Simulation summary

[RPBE on rescaled r2SCAN geometries] Os2Al3 (I4/mmm) (remark: not checked against measurements): bulk ballistic conductance per unit area along [100] at 300 K = 0.537 ×10¹⁵ S/m²
[RPBE on rescaled r2SCAN geometries] Re (P6_3/mmc) (remark: not checked against measurements): bulk ballistic conductance per unit area along [11-20] at 300 K = 1.10 ×10¹⁵ S/m²